Computed values

formula, symmetry, system, functional, remark, quadrupole coupling eQVzz/h of ⁵³Cr [MHz]
wurtzite gallium nitride, P6_3mc, "chromium-for-gallium substitution, charge -1, spin 2, about C3v symmetry, nucleus: Cr with 4 N at 2.02 to 2.10 Å, part of the defect and with the most spin", DD-PBE0 on HSE06 geometries, not checked against measurements, -46.1